We ran r2SCAN on a Zn atom (with a share of the trapped electrons; neighbours O at 2.03, 2.05 and 2.05 Å; nearest metal Zn at 2.54 Å; 1.27 Å from the defect) at an O vacancy (charge 0; the missing O was bonded to 4 Zn; nearest metals Zn at 1.3 Å, Zn at 1.7 Å, Zn at 1.8 Å, Zn at 2.9 Å and Zn at 3.5 Å) in amorphous Ga-Zn-O with Ga:Zn = 1:5 (remark: a learned potential made the glass) and found that its gain of s electrons in the atom's sphere (relative to the same atom without the defect) is 0.08.
When a Zn atom (with a share of the trapped electrons; neighbours O at 2.05, 2.07 and 2.13 Å; nearest metal Ga at 2.46 Å; 1.16 Å from the defect) at an O vacancy (charge 0; the missing O was bonded to 1 Ga and 3 Zn; nearest metals Zn at 1.2 Å, Ga at 1.9 Å, Zn at 2.3 Å, Zn at 2.6 Å and Zn at 3.6 Å) in amorphous In-Ga-Zn-O (In:Ga:Zn = 2:1:2) is calculated with r2SCAN (remark: a learned potential made the glass), the gain of s electrons in the atom's sphere (relative to the same atom without the defect) is 0.12.
We ran r2SCAN on an In atom (with a share of the trapped electrons; neighbours O at 2.08, 2.15, 2.19 and 2.35 Å; nearest metal In at 2.93 Å; 2.26 Å from the defect) at interstitial H (charge -1; as a hydroxyl; nearest metals Zn at 2.2 Å, In at 2.3 Å, In at 2.4 Å, In at 2.6 Å and Zn at 2.7 Å) in amorphous In-Zn-O with In:Zn = 2:1 (remark: a learned potential made the glass; it may ionize in a larger cell; metals trap two of the electrons, and in HSE06 such forms are almost never as stable as charge +1; includes a lasting rearrangement of the glass) and found that its gain of s electrons in the atom's sphere (relative to the same atom without the defect) is 0.18.
We ran r2SCAN on a Ga atom (with a share of the trapped electrons; neighbours O at 1.85, 1.90 and 1.94 Å; nearest metal In at 2.61 Å; 1.68 Å from the defect) at an O vacancy (charge 0; the missing O was bonded to 1 In and 2 Ga; nearest metals In at 1.6 Å, Ga at 1.7 Å, Ga at 2.2 Å, Zn at 3.4 Å and Zn at 3.5 Å) in amorphous In-Ga-Zn-O (In:Ga:Zn = 2:1:1) (remark: a learned potential made the glass) and found that its gain of s electrons in the atom's sphere (relative to the same atom without the defect) is 0.10.
We ran r2SCAN on an In atom (with a share of the trapped electrons; neighbours O at 2.12, 2.23, 2.33, 2.47 and 2.53 Å; nearest metal In at 3.02 Å; 4.18 Å from the defect) at interstitial H (charge -1; as a hydroxyl; nearest metals Zn at 2.4 Å, Zn at 2.5 Å, Ga at 2.9 Å, Ga at 3.2 Å and In at 3.3 Å) in amorphous In-Ga-Zn-O (In:Ga:Zn = 3:1:2) (remark: a learned potential made the glass; it may ionize in a larger cell; metals trap two of the electrons, and in HSE06 such forms are almost never as stable as charge +1; includes a lasting rearrangement of the glass) and found that its gain of s electrons in the atom's sphere (relative to the same atom without the defect) is 0.13.
We ran r2SCAN on a Ga atom (with a share of the trapped electrons; neighbours O at 1.93, 1.93, 2.01 and 2.05 Å; nearest metal In at 2.86 Å; 1.86 Å from the defect) at an O vacancy (charge 0; the missing O was bonded to 1 In and 2 Ga; nearest metals In at 1.5 Å, Ga at 1.9 Å, In at 3.2 Å, Ga at 3.2 Å and Ga at 3.4 Å) in amorphous In-Ga-O with In:Ga = 2:1 (remark: a learned potential made the glass; includes a lasting rearrangement of the glass) and found that its gain of s electrons in the atom's sphere (relative to the same atom without the defect) is 0.06.
When an In atom (with a share of the trapped electrons; neighbours O at 2.06, 2.24 and 2.30 Å; nearest metal In at 2.91 Å; 1.34 Å from the defect) at an O vacancy (charge 0; the missing O was bonded to 2 In and 1 Ga; nearest metals In at 1.3 Å, In at 1.8 Å, Ga at 2.9 Å, Zn at 3.3 Å and Zn at 3.5 Å) in amorphous In-Ga-Zn-O (In:Ga:Zn = 1:3:2) is calculated with r2SCAN (remark: a learned potential made the glass), the gain of s electrons in the atom's sphere (relative to the same atom without the defect) is 0.17.
When an In atom (with a share of the trapped electrons; neighbours O at 2.09, 2.22, 2.25, 2.37 and 2.40 Å; nearest metal In at 2.89 Å; 3.95 Å from the defect) at interstitial H (charge -1; as a hydroxyl; nearest metals In at 2.5 Å, In at 2.5 Å, In at 2.6 Å, In at 2.9 Å and In at 2.9 Å) in amorphous In-Zn oxide (In:Zn = 5:1) is calculated with r2SCAN (remark: a learned potential made the glass; the structure isn't a minimum in HSE06; it may ionize in a larger cell; metals trap two of the electrons, and in HSE06 such forms are almost never as stable as charge +1; includes a lasting rearrangement of the glass), the gain of s electrons in the atom's sphere (relative to the same atom without the defect) is 0.10.
We ran r2SCAN on a Ga atom (with a share of the trapped electrons; neighbours O at 1.86, 1.93 and 1.94 Å; nearest metal Ga at 2.51 Å; 2.6 Å from the defect) at interstitial H (charge -1; as a hydroxyl; nearest metals Zn at 2.5 Å, Ga at 2.5 Å, Ga at 2.5 Å, Ga at 2.6 Å and Ga at 2.8 Å) in amorphous Ga-Zn oxide (Ga:Zn = 5:1) (remark: a learned potential made the glass; metals trap two of the electrons; includes a lasting rearrangement of the glass) and found that its gain of s electrons in the atom's sphere (relative to the same atom without the defect) is 0.09.
We ran r2SCAN on an In atom (with a share of the trapped electrons; neighbours O at 2.15, 2.23, 2.24, 2.26 and 2.61 Å; nearest metal In at 3.12 Å; 4.34 Å from the defect) at interstitial H (charge -1; as a hydroxyl; nearest metals Ga at 2.5 Å, In at 2.6 Å, Zn at 2.6 Å, Zn at 3.0 Å and In at 3.1 Å) in amorphous In-Ga-Zn-O (In:Ga:Zn = 3:2:1) (remark: a learned potential made the glass; it may ionize in a larger cell; metals trap two of the electrons, and in HSE06 such forms are almost never as stable as charge +1; includes a lasting rearrangement of the glass) and found that its gain of s electrons in the atom's sphere (relative to the same atom without the defect) is 0.11.
We ran r2SCAN on an In atom (with a share of the trapped electrons; neighbours O at 2.10, 2.19, 2.23 and 2.28 Å; nearest metal Ga at 2.62 Å; 4.56 Å from the defect) at interstitial H (charge -1; as a hydroxyl; nearest metals Ga at 2.5 Å, Ga at 2.5 Å, Ga at 2.6 Å, Ga at 2.6 Å and Ga at 3.0 Å) in amorphous In-Ga-O with In:Ga = 1:5 (remark: a learned potential made the glass; metals trap two of the electrons, and in HSE06 such forms are almost never as stable as charge +1) and found that its gain of s electrons in the atom's sphere (relative to the same atom without the defect) is 0.07.
When an In atom (with a share of the trapped electrons; neighbours O at 2.08, 2.25 and 2.37 Å; nearest metal Zn at 2.81 Å; 2.73 Å from the defect) at interstitial H (charge -1; as a hydroxyl; nearest metals In at 2.3 Å, Zn at 2.5 Å, In at 2.5 Å, In at 2.7 Å and Zn at 3.0 Å) in amorphous In-Ga-Zn oxide (In:Ga:Zn = 5:1:3) is calculated with r2SCAN (remark: a learned potential made the glass; metals trap two of the electrons, and in HSE06 such forms are almost never as stable as charge +1; includes a lasting rearrangement of the glass), the gain of s electrons in the atom's sphere (relative to the same atom without the defect) is 0.22.
We ran r2SCAN on an In atom (with a share of the trapped electrons; neighbours O at 2.09, 2.15 and 2.17 Å; nearest metal Zn at 2.60 Å; 4.52 Å from the defect) at interstitial H (charge -1; as a hydroxyl; nearest metals Zn at 2.4 Å, In at 2.6 Å, Ga at 2.6 Å, In at 2.7 Å and In at 2.9 Å) in amorphous In-Ga-Zn-O (In:Ga:Zn = 3:1:1) (remark: a learned potential made the glass; metals trap two of the electrons, and in HSE06 such forms are almost never as stable as charge +1; includes a lasting rearrangement of the glass) and found that its gain of s electrons in the atom's sphere (relative to the same atom without the defect) is 0.15.
We ran r2SCAN on a Zn atom (with a share of the trapped electrons; neighbours O at 1.90, 1.96 and 2.00 Å; nearest metal Ga at 2.53 Å; 1.83 Å from the defect) at an O vacancy with one H 2.1 Å away (charge -1; as H on metal; the missing O was bonded to 1 Ga and 3 Zn; the metals nearest to the vacant site are Ga at 1.7 Å, Zn at 1.8 Å, Zn at 2.0 Å, Zn at 2.6 Å and Zn at 2.7 Å) in InGaZnO4 (amorphous, quench rate = 270 K/ps) (remark: a learned potential made the glass; it may ionize in a larger cell; metals trap two of the electrons, and in HSE06 such forms are almost never as stable as charge +1; includes a lasting rearrangement of the glass) and found that its gain of s electrons in the atom's sphere (relative to the same atom without the defect) is 0.07.